| crystal | system | theory | remark | gallium-69 contact hyperfine constant [MHz] | Ga-69 dipolar hyperfine constant A_dip (A∥ = A_iso + 2A_dip) [MHz] |
|---|---|---|---|---|---|
| β-Ga2O3 | Ca–H complex (Ca_{Ga}–H_{i}), charge +1, spin 1/2, on the Ga site with 6 O at a mean 2.00 Å, about C1 symmetry, nucleus: Ga with 4 O at 1.80 to 1.90 Å, 1.9 Å from the atom with the most spin | PBEsol on HSE06 geometries | the isotropic part lacks core polarization | -55.2 | 1.64 |
| α-GaN | Mn–vacancy complex (Mn_{Ga}–V_{Ga}), charge 0, spin 5/2, about Cs symmetry, nucleus: Ga with 4 N at 1.93 to 1.95 Å, 3.21 Å from the atom with the most spin, mean of 2 alike | PBEsol on HSE06 geometries | may be spin-contaminated; not a gapped ground state in this method; the isotropic part lacks core polarization | 15.0 | 0.99 |